Simulation summary

* monoclinic Y4Mg3Pt2 in P2/m, No. 10: r2SCAN meta-GGA Drude plasma energy ħΩ_p 2.97 eV, rms Fermi velocity ⟨v_F²⟩^(1/2) 3.56 ×10⁵ m/s, ρ·λ 21.1 ×10⁻¹⁶ Ω m², ħω_p,min 2.38 eV, largest principal plasma frequency 3.39 eV, ρλ along the most favorable axis 17.3 ×10⁻¹⁶ Ω m²
* monoclinic CaPd2Sn2 in C2/m, No. 12: r2SCAN meta-GGA imaginary part of the interband dielectric function at 0.5 eV 33, imaginary part of the interband dielectric function at 0.75 eV 27, imaginary part of the interband dielectric function at 1 eV 26, imaginary part of the interband dielectric function at 1.25 eV 21, imaginary part of the interband dielectric function at 1.5 eV 19, imaginary part of the interband dielectric function at 2 eV 14
* Ba3MgPt2O9 in P63/mmc: r2SCAN meta-GGA magnetization 0.11 T, spin polarisation P(EF) -89 %
* monoclinic Hg2SnS2Br2 in P2_1/c, No. 14: r2SCAN + spin-orbit coupling SOC-induced valence-band spin splitting 0.00 meV, coefficient α of the SOC-induced valence-band spin splitting 0.00 eV Å, conduction band spin-splitting energy 0.00 meV, conduction-band spin-splitting coefficient α 0.00 eV Å
* K3PmAc2S6 in C2/m: r2SCAN+rVV10 nearest-neighbour Pm–S distance 2.85 angstrom, nearest-neighbour Ac–S distance 2.97 angstrom, nearest-neighbour K–S distance 3.19 angstrom
* NpIClF in R3m: r2SCAN+rVV10 modulus of the Np atomic spin moment with SO coupling 3.38 Bohr magnetons, net spin magnetisation including spin-orbit coupling 3.88 μB per formula unit
* Ce2Hf2O5S2 in I4/mmm: r2SCAN shifted to the HSE06 gap long-wavelength index of refraction 2.10, electronic dielectric constant 4.40, refractive index at 589 nm 2.17, Δn(λ → ∞) 0.064, Δn at 589 nm 0.142, direct-transition absorption onset at α = 1 × 10⁴ cm⁻¹ 2.49 eV
* monoclinic Cs2Ti6O13 in C2/m, No. 12: r2SCAN + spin-orbit coupling SOC-induced valence-band spin splitting 0.00 meV, coefficient α of the SOC-induced valence-band spin splitting 0.00 eV Å, conduction band spin-splitting energy 0.00 meV, conduction-band spin-splitting coefficient α 0.00 eV Å
* cubic CaYAgGe in F-43m, No. 216: r2SCAN meta-GGA average volume per atom 23.4 Å3/atom
* Ca3Ni2O7 in Cmc21: r2SCAN+U stiffness coefficient c11 253 GPa, stiffness coefficient c12 120 GPa, stiffness coefficient c13 86.8 GPa, stiffness coefficient c22 166 GPa, stiffness coefficient c23 84.6 GPa, stiffness coefficient c33 171 GPa
* tetragonal MgIrGe in P4/nmm, No. 129: r2SCAN meta-GGA mean net atomic charge of Mg from Bader analysis 1.61 e, mean net atomic charge of Ir from Bader analysis -1.20 e, mean net atomic charge of Ge from Bader analysis -0.41 e
* Sc4SiPTe2 in P2/m: r2SCAN meta-GGA stiffness coefficient c44 60.6 GPa, stiffness coefficient c55 60.3 GPa, stiffness coefficient c66 52.9 GPa, stiffness coefficient c15 -15.0 GPa, stiffness coefficient c25 15.1 GPa, stiffness coefficient c35 0.0 GPa
* tetragonal Ta5W4Au in P4/mmm, No. 123: r2SCAN meta-GGA theoretical electronic band gap 0.00 eV
* hexagonal Ce3MgAlS7 in P6_3, No. 173: r2SCAN shifted to the HSE06 gap long-wavelength index of refraction 2.23, electronic dielectric constant 4.95, refractive index at 589 nm 2.29, Δn(λ → ∞) 0.032, Δn at 589 nm 0.035, Abbe number 28
* pyrite-type CuTe2: r2SCAN meta-GGA EFG Vzz (Cu) 0.61 ×10²¹ V/m², EFG asymmetry (Cu) 0.00, absolute value of eQV_zz/h at the copper nucleus 3.22 MHz, position of the highest-frequency peak in the copper NQR spectrum 1.61 MHz, EFG Vzz (Te) 42.2 ×10²¹ V/m², EFG asymmetry (Te) 0.00
* monoclinic BaCa4Se5 in C2/m, No. 12: r2SCAN+rVV10 shear modulus G 32.2 GPa, Young modulus 79.4 GPa, Poisson's ratio ν 0.23, crystallographic density Dx 4.14 g/cm^3, bulk modulus −V(∂P/∂V) 49.7 GPa, universal anisotropic index 0.50